Q: What does LDA give for a neutral Cr-on-Fe antisite in CrFeB4 (P-6m2) (24-atom cell)?
A: The density of states within about 0.4 eV of the Fermi level is 0.456 states/eV per atom.

Q: What does GFN1-xTB (tight binding) give for TaWMo2Se8 (Pmm2)?
A: The density of states within about 0.4 eV of the Fermi level is 0.309 states/eV per atom.

Task: estimate the LDA result for Ti3VO8 (Cmmm) (remark: doubtful).
Answer: density of states within about 0.4 eV of the Fermi level 0.292 states/eV per atom

Task: estimate the r²SCAN result for Fe substituting for W (site 1 of 2) in Zr2W2C3 (R3m) (1 in 8).
Answer: density of states within about 0.4 eV of the Fermi level 0.356 states/eV per atom, spin polarisation near the Fermi level -7.23 %, net spin moment of the cell 2.715 μB and largest spin moment on one atom 2.559 μB

Q: What does BLYP give for Co2ZrSi2 (I4/mmm)?
A: The density of states within about 0.4 eV of the Fermi level is 0.562 states/eV per atom.

Q: What does r²SCAN give for SnGeCSi5 (Amm2) (remark: doubtful: the average over energy may be far from the value at the Fermi level itself, and can even change the other way)?
A: The density of states within about 0.4 eV of the Fermi level is 0.240 states/eV per atom.

Task: estimate the GGA-PBEsol result for the point defect Ga_{Al} in Nb3AlC2 (P63/mmc) (25% Ga substitution).
Answer: density of states within about 0.4 eV of the Fermi level 0.311 states/eV per atom

Task: estimate the GGA-PBE result for the neutral point defect Va_{Pt} (site 2 of 2) in BaSrPt2Sb6 (C2) (30-atom simulation cell).
Answer: density of states within about 0.4 eV of the Fermi level 0.438 states/eV per atom

Task: estimate the GGA-PBEsol result for the neutral point defect Va_{Si} (site 4 of 4) in TaSiC2 (P3m1) (48-atom simulation cell).
Answer: density of states within about 0.4 eV of the Fermi level 0.326 states/eV per atom

Task: estimate the WC result for B2 AgCd.
Answer: density of states within about 0.4 eV of the Fermi level 0.282 states/eV per atom

Q: What does GGA-PBE give for a neutral Ta vacancy in a sheet of TaSe2 (36-atom cell)?
A: The density of states within about 0.4 eV of the Fermi level is 0.434 states/eV per atom.

Q: What does GGA-PBE give for the point defect Sn_{Sb} in InGaAsSb (P3m1) (11.1% Sn substitution)?
A: The density of states within about 0.4 eV of the Fermi level is 0.163 states/eV per atom.

Task: estimate the r²SCAN result for the point defect Hf_{Ti} (site 3 of 5) in Ti5RuAl10 (P4mm) (20% Hf substitution).
Answer: density of states within about 0.4 eV of the Fermi level 0.469 states/eV per atom

Task: estimate the GGA-PBE result for a neutral Si interstitial in SrAg2Si2 (I4/mmm) (25-atom cell).
Answer: density of states within about 0.4 eV of the Fermi level 0.253 states/eV per atom

Task: estimate the GGA-PBE result for the neutral point defect Va_{As} (8-fold site) in Zr2As3Se (P4mm) (24-atom simulation cell).
Answer: density of states within about 0.4 eV of the Fermi level 0.271 states/eV per atom

Q: What does r²SCAN give for the neutral point defect Va_{Ge} (next to 3 Pd and 6 Ti) in TiPdGe (P31m) (27-atom simulation cell)?
A: The density of states within about 0.4 eV of the Fermi level is 0.616 states/eV per atom.